formula, symmetry, case, method, remark, result
diamond cubic Si, Fd-3m, "Au on Si's site next to interstitial Fe, charge +1, spin 1, about Cs symmetry, nucleus: Si with 3 Si at 2.36 to 2.38 Å, 1 Au at 2.49 Å and 1 Fe at 2.57 Å, 2.57 Å from the atom with the most spin, mean of 2 alike", PBEsol on HSE06 geometries, another electronic state than HSE06's; may be spin-contaminated, spin density integrated over the atom's Voronoi cell -0.008 electrons
4H-silicon carbide, P63mc, "nitrogen replacing carbon neighboring sulfur replacing carbon, 4H polytype, charge 0, spin 1/2, on the hexagonal site of C and the quasi-cubic site of C, about Cs symmetry, nucleus: C with 4 Si at 1.84 to 1.89 Å, 1.84 Å from the atom with the most spin", HSE06, probably depends on the cell's size, spin density integrated over the atom's Voronoi cell 0.031 electrons; site-projected net spin of s character (PAW sphere) 0.006 electrons; l = 1 component of the spin population in the atom's PAW sphere 0.003 electrons
monoclinic HfO2, P21/c, "Zr on Hf's site next to interstitial Cu, charge +2, spin 1/2, about C1 symmetry, nucleus: Cu with 4 O at 1.90 to 1.91 Å and 2 Hf at 2.55 Å, part of the defect and with the most spin", DD-PBE0 on HSE06 geometries, -, spin density integrated over the atom's Voronoi cell 0.624 electrons
α-quartz silica, P3221, "carbon replacing oxygen neighboring a copper interstitial, charge +2, spin 1/2, about C1 symmetry, nucleus: Cu with 2 O at 1.86 to 1.89 Å and 1 C at 2.11 Å, part of the defect, 2.11 Å from the atom with the most spin", PBEsol on HSE06 geometries, may be spin-contaminated, spin density integrated over the atom's Voronoi cell -0.013 electrons